[r2SCAN+rVV10] CF₃COOH on unpassivated C54-TiSi₂(001), coverage 0.64 per nm², intact (remark: the thin slab distorts; the surface is metastable, as it has a lower form): q_ads (Bader, net) = -1.62 e, change in work function on adsorption (ΔΦ) = 0.05 eV
[r2SCAN+rVV10] BMe3 adsorbed on bare Ir(111), coverage 0.98 per nm², intact (remark: at best metastable, as a reacted form is lower in r2SCAN+rVV10): q_ads (Bader, net) = 0.02 e, change in work function on adsorption (ΔΦ) = -1.14 eV
[rev-vdW-DF2] CHCHCHC(ads) on Ru(0001): total net Bader charge summed over the adsorbate atoms = -0.90 e, work function change upon adsorption at one adsorbate per 1.02 nm² = -0.50 eV, wavenumber of the stiffest harmonic adsorbate mode = 3061 cm^-1
[r2SCAN+rVV10] NMe3 adsorbed on α-cristobalite SiO2(101) with 4.9 single silanols per nm², coverage 0.61 per nm², intact: q_ads (Bader, net) = 0.12 e, vacuum-level change caused by the adsorbate = -0.51 eV
[rev-vdW-DF2] Zn(C2H5)2 adsorbed on Mo(110) precovered with 8.0 Cl per nm², 1.12 nm² cell (remark: the layer rearranges into a higher form than its reference, and a lower one may exist): total net Bader charge summed over the adsorbate atoms = -0.19 e, ΔΦ_ads = -0.06 eV, wavenumber of the stiffest harmonic adsorbate mode = 3024 cm^-1
[rev-vdW-DF2] CH₂C(O)CHC(CH₂)O on the (111) surface of rhodium precovered with 6.0 CO species per nm², 1.01 nm² cell: total net Bader charge summed over the adsorbate atoms = -0.55 e, ΔΦ_ads = -0.56 eV, wavenumber of the stiffest harmonic adsorbate mode = 3111 cm^-1
[r2SCAN+rVV10] NH₃ on the bare copper (100) surface, coverage 0.99 per nm², intact: q_ads (Bader, net) = 0.09 e, change in work function on adsorption (ΔΦ) = -0.87 eV
[r2SCAN+rVV10] ClF₃ at the mono-H-terminated Si(111) surface, one H per topmost Si, coverage 0.87 per nm², intact (remark: at best metastable, as a reacted form is lower in r2SCAN+rVV10): q_ads (Bader, net) = -0.23 e, vacuum-level change caused by the adsorbate = 0.62 eV
[rev-vdW-DF2] Mo(N(CH3)2)(NH) adsorbed on Mo/N-terminated β-Mo2N(001): total net Bader charge summed over the adsorbate atoms = -0.58 e, work function change upon adsorption at one adsorbate per 1.08 nm² = -0.63 eV, wavenumber of the stiffest harmonic adsorbate mode = 3417 cm^-1
[r2SCAN+rVV10] SiMeCl3 adsorbed on bare NiSi(010), in the setting Pnma, whose b is the shortest axis, coverage 0.89 per nm², intact (remark: the thin slab distorts; the surface is metastable, as it has a lower form; at best metastable, as a reacted form is lower in r2SCAN+rVV10): q_ads (Bader, net) = -0.98 e, change in work function on adsorption (ΔΦ) = -0.33 eV
[rev-vdW-DF2] Ta(NH₂)Br₂ adsorbed on the nitrogen-terminated (101̄1) face of epsilon-phase TaN: total net Bader charge summed over the adsorbate atoms = -0.23 e, work function change upon adsorption at one adsorbate per 1.12 nm² = -0.27 eV, wavenumber of the stiffest harmonic adsorbate mode = 3412 cm^-1
[rev-vdW-DF2] TiHNF adsorbed on the N/Ti-terminated TiN(100) surface: total net Bader charge summed over the adsorbate atoms = -0.77 e, work function change upon adsorption at one adsorbate per 1.07 nm² = 0.54 eV, wavenumber of the stiffest harmonic adsorbate mode = 1283 cm^-1
[rev-vdW-DF2] Si atom adsorbed on the Al/Ir-terminated (110) surface of IrAl: total net Bader charge summed over the adsorbate atoms = 0.71 e, work function change upon adsorption at one adsorbate per 1.02 nm² = -0.14 eV, wavenumber of the stiffest harmonic adsorbate mode = 325 cm^-1
[rev-vdW-DF2] Si-terminated TiSi(210) slab with SiBrN(CH₃)₂ adsorbed (bulk axes b < c < a): total net Bader charge summed over the adsorbate atoms = -0.56 e, work function change upon adsorption at one adsorbate per 0.97 nm² = -0.53 eV, wavenumber of the stiffest harmonic adsorbate mode = 3014 cm^-1
[r2SCAN+rVV10] NO adsorbed on hydroxylated monoclinic HfO2(-111), with 2.3 terminal OH and 2.3 bridging OH per nm², coverage 0.76 per nm², intact: q_ads (Bader, net) = -0.03 e, vacuum-level change caused by the adsorbate = -0.12 eV, adsorbate spin magnetic moment from Hirshfeld partitioning (absolute value) = 0.92 μ_B
[r2SCAN+rVV10] GeCl₄ on bare alpha-Al₂O₃(0001), coverage 0.73 per nm², intact (remark: at best metastable, as a reacted form is lower in r2SCAN+rVV10): q_ads (Bader, net) = -0.01 e, vacuum-level change caused by the adsorbate = -0.55 eV
[r2SCAN+rVV10] Hf(NMe2)4 adsorbed on a free monolayer of h-BN, coverage 0.74 per nm², intact: q_ads (Bader, net) = 0.01 e, vacuum-level change caused by the adsorbate = -0.02 eV
[rev-vdW-DF2] CH₂CC adsorbate on Mo₅Si₃(110), Si-terminated: total net Bader charge summed over the adsorbate atoms = -1.48 e, work function change upon adsorption at one adsorbate per 1.01 nm² = -0.21 eV, wavenumber of the stiffest harmonic adsorbate mode = 3097 cm^-1
[rev-vdW-DF2] CH3CH2CH adsorbed on Si-terminated IrSi(011) (axes b < a < c): total net Bader charge summed over the adsorbate atoms = -0.73 e, work function change upon adsorption at one adsorbate per 1.57 nm² = -0.19 eV, wavenumber of the stiffest harmonic adsorbate mode = 3006 cm^-1
[r2SCAN+rVV10] B₂H₆ adsorbed at the bare (110) facet of NiAl, coverage 1.08 per nm², intact (remark: partly dissociated, with a bond stretched by over 18%; at best metastable, as a reacted form is lower in r2SCAN+rVV10): q_ads (Bader, net) = -0.29 e, change in work function on adsorption (ΔΦ) = -0.16 eV
[r2SCAN+rVV10] OH adsorbed on the clean β-Si₃N₄(0001) surface, coverage 0.67 per nm², intact (remark: the surface is metastable, as it has a lower form): q_ads (Bader, net) = -0.84 e, vacuum-level change caused by the adsorbate = 0.19 eV, adsorbate spin magnetic moment from Hirshfeld partitioning (absolute value) = 0.01 μ_B
[rev-vdW-DF2] MoCp2 adsorbed on Mo/Si-terminated tetragonal MoSi2(110): total net Bader charge summed over the adsorbate atoms = -0.20 e, work function change upon adsorption at one adsorbate per 1.61 nm² = -0.54 eV, wavenumber of the stiffest harmonic adsorbate mode = 3166 cm^-1
[r2SCAN+rVV10] PhSH adsorbed on hydroxylated anatase TiO2(001), with 4.7 terminal OH per nm², coverage 0.78 per nm², intact (remark: the real surface's reconstruction is left out): q_ads (Bader, net) = 0.10 e, vacuum-level change caused by the adsorbate = -0.08 eV
[r2SCAN+rVV10] CF₃COOH adsorbed at the bare (111) facet of Cu₂O, coverage 0.81 per nm², intact (remark: at best metastable, as a reacted form is lower in r2SCAN+rVV10): q_ads (Bader, net) = -0.05 e, vacuum-level change caused by the adsorbate = -0.57 eV